{"compound": "a-SiO2 with an OH site density of 4.1 sites/nm²", "system": "RuO4 adsorbed on a full inhibitor layer of 1,3-dimethylimidazol-2-ylidene (bound by IMe + H* → C5H9N2*; 0.7 per nm²), supercell area of 1.45 nm²", "method": "r2SCAN+rVV10", "remark": "one patch of a glass that a learned potential made; the slab has a lower form", "minimum O(molecule)–H(surface) distance [Å]": 1.84, "elevation of the precursor's Ru above the highest non-hydrogen atom of the undisturbed layer [Å]": 0.8, "Q_Bader(adsorbate) [e]": -0.09}
{"compound": "amorphous Si3N4 with 4.3 NH2 and 4.3 NH per nm²", "system": "MoO2Cl2 adsorbed on a full inhibitor layer of acetic acid (bound by AcOH + NH2* → C2H3O2* + NH3; 4.3 per nm²), 1.16 nm² cell", "method": "r2SCAN+rVV10", "remark": "one patch of a glass that a learned potential made; the slab has a lower form", "minimum O(molecule)–H(surface) distance [Å]": 2.07, "minimum Mo(molecule)–N(surface) distance [Å]": 2.24, "elevation of the precursor's Mo above the highest non-hydrogen atom of the undisturbed layer [Å]": -0.9, "Q_Bader(adsorbate) [e]": -0.21}